Calculated properties

PtC₂N₂H₈Cl₂ (P-1, #2)
functional: r2SCAN+rVV10
energy separation between the two highest valence bands: 1.05 eV

F5 Sc1 Sr1 (Immm, #71)
functional: r2SCAN
energy separation between the two highest valence bands: 0.00 eV

SrTc2O8 (R-3)
functional: r2SCAN
energy separation between the two highest valence bands: 0.00 eV

As1 Ba1 (C2/m, #12)
functional: r2SCAN+rVV10
energy separation between the two highest valence bands: 1.08 eV

CaS2O7 (P-1)
functional: r2SCAN
energy separation between the two highest valence bands: 0.01 eV

Cl8 Rb6 Sn1 (R-3, #148)
functional: r2SCAN+rVV10
energy separation between the two highest valence bands: 1.12 eV

Na3 O3 Se1 V1 (R3c, #161)
functional: r2SCAN
energy separation between the two highest valence bands: 0.00 eV

C₁₂H₁₄AgF₆N₆Sb (C2/c, #15)
functional: r2SCAN+rVV10
energy separation between the two highest valence bands: 0.00 eV

Bi1 Po2 Rb1 (R-3m, #166)
functional: r2SCAN+rVV10
energy separation between the two highest valence bands: 0.00 eV

InTa7O19 (P-6c2)
functional: r2SCAN
energy separation between the two highest valence bands: 0.00 eV

Ca2 Cl8 Pb1 Sn1 (P2/m, #10)
functional: r2SCAN+rVV10
energy separation between the two highest valence bands: 0.70 eV

Br6 In1 Sc1 Tl2 (R-3, #148)
functional: r2SCAN+rVV10
energy separation between the two highest valence bands: 0.95 eV